Simulation summary

Compound	Case	Functional	Remark	Result
scandium- and antimony-doped TiO2 anatase (2 Sc and 2 Sb in place of titanium in 8 formula units)	lowest arrangement found, stress-free, space group P2221	r²SCAN+rVV10	not checked against measurements	maximum displacement of oxygen atoms from their ideal sites 0.13 Å
intermediate in the aqueous cleavage of the Si-H bond of Si(SiH3)3-H (a cluster model of silicon) by HF2⁻ with NH4⁺	3 further explicit waters, etchant at 1 mol/L, its parts already together, associative path; at this point: adduct	B3LYP-D4/C-PCM	-	Si–H distance to the leaving group 1.491 Å; new-bond length d(Si–F) 1.929 Å; bond angle between the newly attached and departing groups 86 °
V_O in an Mo(110)/m-HfO2(010)/Mo(110) stack with 5.6 extra O atoms per nm²	4.3 Å from the electrode's outer plane at interface 2, in the monoclinic HfO2, at a site bonded to 4 Hf, 9.4×10¹³ per cm²	LAK	one site in one model; only metastable here; not checked against measurements	E^f at EF of the metal electrode, vs. O2 molecules 6.47 eV; scavenging energy for moving this site's O to an interstitial site inside the electrode (negative = favourable) 5.80 eV; ΔE(O: this site → nearer interface), negative if favorable 2.67 eV
amorphous CaMgSi2O6	reaction Si-O + H2O → Si-OH + H-O of one molecule with one Si-O bond, at one 1.62 Å bond picked as typical, with the attacked Si bonded to 4 O, and the leaving O to 1 Si and 2 Ca at angles of 94° and 108° to the bond, in the product	r²SCAN+rVV10	a learned potential made the glass; other bonds change too	r(Si_attacked–O_leaving) 3.22 Å; Si–O_mol distance at the attacked Si 1.64 Å; distance d(O–H) between the molecule's O and the H being transferred 2.69 Å; d(O_leaving–H_transferred) 0.97 Å